First-principles data

* Ga2Al4O9 in C2/c, temperature: 300, bands: hse06, carriers: holes, doping: 19: strained cells' stresses (r²SCAN) P-wave modulus (AMSET input) 434 GPa
* IrAsTe in P213, temperature: 300: Boltzmann equation in PET-MAD, on a structure that the potential relaxed and DFT didn't Tr(κ_L)/3 at 300 K (BTE, ML interatomic potential) 19.51 W m-1 K-1, κ_L along the highest-κ_L direction (BTE, MLIP, 300 K) 19.51 W m-1 K-1, lowest principal lattice thermal conductivity (LTC) at 300 K from a phonon BTE calculation with a machine learning potential (MLP) 19.51 W m-1 K-1, max-to-min anisotropy ratio of the phonon thermal conductivity at 300 K from BTE calculations with a machine-learned force field 1.00, mean phonon thermal conductivity κ_ph at 300 K for isotopically pure material (Boltzmann transport, machine-learned force field) 19.95 W m-1 K-1, average phonon linewidth as a percentage of frequency at 300 K from a BTE calculation with a machine learning potential (MLP) 0.3 %
* LiSrP in P63/mmc: r²SCAN calculated direct band gap 1.87 eV
* Tl4WO5 in I4: a calculation of effective masses (r²SCAN on HSE06's structure, without spin-orbit coupling) r2SCAN-calculated average m_h* 1.23 m0, DOS effective mass of electrons m_de 0.45 m0, effective electron mass m_n* in the direction of lowest mass 0.41 m0, largest principal value of the conduction-band effective mass tensor 0.59 m0, vertical energy gap from the conduction band edge to the next band up 0.44 eV, hole density-of-states effective mass 2.50 m0